DFT results

Formula & Case & Theory & Remark & Quadrupole coupling C_Q of ¹¹⁵In [MHz] \\
\hline
amorphous InGaZnO4 with a low mass density of 5.53 g cm⁻³ & In atom (bonded to 6 O at 2.06 to 2.36 Å), no defects, quench #8 & LAK on r²SCAN geometries & such values missed their lab check, which had only other elements; a learned potential made the glass & 217 \\